* Zn2Dy (space group Imma, No. 74), (101)-oriented surface, terminated by 2 Zn, with Dy beneath: r2SCAN outward relaxation of surface Zn atoms relative to the slab center -0.04 Å
* TmSb (space group Fm-3m, No. 225), (111)-oriented surface, terminated by a half-occupied layer of Tm, with Sb beneath: r²SCAN+rVV10 outward relaxation of surface Tm atoms relative to the slab center -0.57 Å
* Co8Zn (space group I4/mmm), (100) surface, ending in half a plane of Co2Zn over 3 Co: r2SCAN outward relaxation of surface Co atoms relative to the slab center -0.23 Å, outward relaxation of surface Zn atoms relative to the slab center 0.01 Å
* Ag2SnTeS2 (space group Cmc21), (010) surface, ending in 2 Ag over 2 S: r²SCAN+rVV10 outward relaxation of surface Ag atoms relative to the slab center -0.91 Å